HfTi<sub>2</sub>FeOs<sub>2</sub>Al<sub>6</sub> (Imm2, No. 44)
functional: vdW-DF-cx
remark: doubtful: it includes the strain energy of another functional's geometry
enthalpy of mixing ΔH<sub>mix</sub> from the Imm2 end members HfTi<sub>2</sub>Os<sub>3</sub>Al<sub>6</sub> and HfTi<sub>2</sub>Fe<sub>3</sub>Al<sub>6</sub>: -7.151 meV per atom